Within RPBE ΔSCF on r2SCAN+rVV10 geometries, a surface Cu atom (bonded to 9 Cu, and to Si and I of the adsorbate; level with the adsorbate-free surface's top heavy atom) beside reacted SiH2I2 (split into H2ISi (on Cu) and I (on Cu)) on bare Cu(111) (coverage 1.14 per nm²) (remark: its lab check passed, but had no case like this; other products may be lower) is found to have a core-level Cu 2p3/2 binding energy (from the Fermi level, calibrated to one measured line) of 933.15 eV and a core-level Cu 2p3/2 binding-energy shift (relative to the substrate's own line) of 0.34 eV.